{"compound": "bare Pd(111) slab", "system": "surface Pd atom (bonded to 9 Pd, and to Ru of the adsorbate; 0.1 Å above the adsorbate-free surface's top heavy atom; one of 2 alike) beside intact adsorbed Ru(EtCp)2, surface coverage 0.95 nm⁻²", "method": "PBEsol ΔSCF on r2SCAN+rVV10 geometries", "remark": "its lab check passed, but had no case like this; partly dissociated, with a bond stretched by over 18%", "EB(Pd 3d5/2) (EF = 0, calibrated to one experimental line) [eV]": 335.08, "XPS chemical shift of Pd 3d5/2 from the substrate component [eV]": 0.00}